Calculated properties

Within HSE06 on r2SCAN geometries, an O atom (bonded to 1 Ga and 3 Zn; to 1 Ga and 2 Zn without the defect; 2.78 Å from the defect) at an O vacancy (charge +2; the missing O was bonded to 1 In and 3 Zn; nearest metals Zn at 2.1 Å, In at 2.2 Å, Zn at 2.7 Å, Zn at 2.8 Å and Ga at 3.3 Å) in amorphous InGaZnO4 with a low mass density of 5.53 g cm⁻³ (remark: such values missed their lab check; a learned potential made the glass) is found to have a nuclear quadrupole coupling constant C_Q of ¹⁷O of 2.65 MHz.